Calculated properties

[r2SCAN+rVV10] 4H-SiC(000-1) with single-bilayer steps and hydrogen passivation everywhere but the reaction site, reaction B(CH3)3(g) → B(CH3)2* + CH3* (dissociative adsorption; B(CH3)2 goes to the C atom and CH3 to the Si atom) at an atom of a step's edge and a top atom bonded to it (bare Si and bare C), 2.62 nm² supercell: zero-point correction to the adsorption energy before reaction = 0.02 eV, zero-point correction to the reaction energy (from the separated reactants to the product) = 0.04 eV